Computed values

tetragonal Ru2MoSi (No. 123) was studied in PBEsol, where its lowest zone-center optical phonon frequency (negative if imaginary) equals 141.8 cm⁻¹.
tetragonal Pt2YCa (No. 123) was studied in HSE06, where its lowest zone-center optical phonon frequency (negative if imaginary) equals 70.14 cm⁻¹.
tetragonal Al4CuAg2 (No. 123) was studied in PBEsol, where its lowest zone-center optical phonon frequency (negative if imaginary) equals 66.85 cm⁻¹.
Within MACE-MPA-0 (machine-learned potential), monoclinic Al2Ag2SeS3 (No. 5) is found to have a lowest zone-center optical phonon frequency (negative if imaginary) of 33.24 cm⁻¹.
Within SG4, B2AsN (P-4m2) (at 2 GPa) is found to have a lowest zone-center optical phonon frequency (negative if imaginary) of 295.4 cm⁻¹.
Within MACE-MPA-0 (machine-learned potential), Sr2NbO4 (I4/mmm) (at 20 GPa) is found to have a lowest zone-center optical phonon frequency (negative if imaginary) of 120.1 cm⁻¹.
Within r2SCAN+rVV10, InGe2SbSe5 (P3m1) is found to have a lowest zone-center optical phonon frequency (negative if imaginary) of 29.93 cm⁻¹.
Within HSE06, orthorhombic ZrSi2C3 (No. 44) (under uniaxial strain of +3% in the [010] direction, other dimensions fixed) is found to have a lowest zone-center optical phonon frequency (negative if imaginary) of 177.7 cm⁻¹.